r2SCAN+rVV10 gives an N atom (in C4H12NSi; bonded to 2 C and Si, and to Ta of the surface) of reacted SiMe2(NMe2)2 (split into C4H12NSi (on Ta) and C2H6N (on Ta)) on bare θ-TaN(0001), ending in Ta (coverage 1.12 per nm²) (remark: the surface is metastable, as it has a lower form; other products may be lower) a shortest bond length N-C of 1.46 Å, a longest bond length N-C of 1.47 Å, a bond length N-Si of 1.85 Å, a bond length N-Ta (to the surface) of 2.30 Å and a height above the adsorbate-free surface's top heavy atom of 2.4 Å.